Computed values

HSE06 hybrid DFT predicts that Al₃₅O₃N₃₃ [P3m1] has a theoretical Eg of 4.55 eV.
HSE06 hybrid DFT predicts that Mn3MoO6 [R3] has a theoretical Eg of 2.25 eV.
r2SCAN meta-GGA predicts that La₇Sc₈ThO₂₄ [P1̄] has a theoretical Eg of 0.00 eV.
HSE06 hybrid DFT gives CdGeAs₂N₄ [P2₁] a theoretical Eg of 2.98 eV.
HSE06 hybrid DFT predicts that MoTeF₁₀ [P2₁] has a theoretical Eg of 3.37 eV.
r2SCAN meta-GGA predicts that Ta₁₅C₁₃ [C2/m] has a theoretical Eg of 0.00 eV.
HSE06 hybrid DFT predicts that LiReO4 [P-1] has a theoretical Eg of 5.74 eV.
G0W0 with spin-orbit coupling predicts that scheelite-type AgReO₄ has a theoretical Eg of 3.75 eV.
HSE06 hybrid DFT predicts that orthorhombic perovskite BaHfS₃ has a theoretical Eg of 1.68 eV.
PBE0 predicts that Cs₃Pb₄CuF₁₂ [P2/m] has a theoretical Eg of 4.87 eV.
HSE06 with spin-orbit coupling predicts that BeSiP2 [Pna21] has a theoretical Eg of 1.85 eV.
HSE06 hybrid DFT gives KYPd₆Se₈ [Pm3̄] a theoretical Eg of 0.65 eV.
r2SCAN meta-GGA predicts that Ni2Hf7O12 [I-4m2] has a theoretical Eg of 0.30 eV.
HSE06 hybrid DFT gives MgHfSi2O7 [Imma] a theoretical Eg of 5.12 eV.
DD-r²SCANH with spin-orbit coupling gives LaAg₂AlS₄ [I222] a theoretical Eg of 1.35 eV.
HSE06 hybrid DFT gives NaSi₂N₃ [Imm2] a theoretical Eg of 4.24 eV.
G0W0 with spin-orbit coupling gives ordered Cd₀.₅Zn₀.₅Te [I4̄2d] a theoretical Eg of 1.83 eV.
DD-r²SCANH with spin-orbit coupling predicts that Ag2ZnSnS4 [I-42m] has a theoretical Eg of 1.54 eV.
HSE06 hybrid DFT gives Na₃TaO₄ [I4̄3m] a theoretical Eg of 6.42 eV.
r2SCAN meta-GGA predicts that Li2CdSiSe4 [Pmn21] has a theoretical Eg of 2.44 eV.
r2SCAN meta-GGA predicts that Hf2O3S [P21/c] has a theoretical Eg of 2.61 eV.
HSE06 hybrid DFT gives Ag3TaS4 [P-43m] a theoretical Eg of 2.75 eV.
r²SCAN+U gives Ba₅VMo₄O₂₀ [P1̄] a theoretical Eg of 0.77 eV.
DD-r²SCANH with spin-orbit coupling gives Bi₃ScS₆ [P2₁/c] a theoretical Eg of 1.69 eV.
HSE06 hybrid DFT predicts that CsZn₄Ga₅Te₃Se₉ [P1] has a theoretical Eg of 2.60 eV.
r2SCAN meta-GGA predicts that HgZn2Si3As6 [I212121] has a theoretical Eg of 1.04 eV.
r2SCAN meta-GGA predicts that Th₅Si₄ [P6/mmm] has a theoretical Eg of 0.00 eV.
r2SCAN meta-GGA gives Ca₄SnAs₄ [Cc] a theoretical Eg of 0.85 eV.
HSE06 hybrid DFT gives Mg₅RuTe₃₆O₇₈ [P3] a theoretical Eg of 2.10 eV.
HSE06 hybrid DFT predicts that Ra4BaO5 [I4/m] has a theoretical Eg of 3.09 eV.
r²SCAN+rVV10 gives CsWMoO₆F [P1] a theoretical Eg of 3.12 eV.
r2SCAN meta-GGA predicts that AgHg [Pmma] has a theoretical Eg of 0.00 eV.